DFT (r2SCAN) gives Nb8Ti4Zn3Pb16CaO48 (001) (space group Cm) a γ_surf of 0.83 J/m2. DFT (r2SCAN) gives In2Ag2SiS6 (110) (space group Cc) a γ_surf of 0.35 J/m2. r2SCAN+rVV10 predicts that ordered Hg0.25Cd0.75S (310) (space group P-43m) (remark: perhaps lowered by a distortion) has a γ_surf of 0.59 J/m2. DFT (r2SCAN) predicts that Rh7ScBa8F40 (11-2) (space group P-1) has a γ_surf of 0.69 J/m2. r2SCAN+rVV10 predicts that SiAs2Se4 (0001) (space group R-3m) has a γ_surf of 0.17 J/m2. DFT (r2SCAN) gives half-Heusler PbAuEr (110) a γ_surf of 1.18 J/m2. DFT (r2SCAN) predicts that the (100) surface of Sr8BiAl11O24Se2 (space group P-4) has a γ_surf of 1.10 J/m2. DFT (r2SCAN) predicts that Ga5Ag2Mg4 (20-1) (space group P2/m) has a γ_surf of 0.81 J/m2.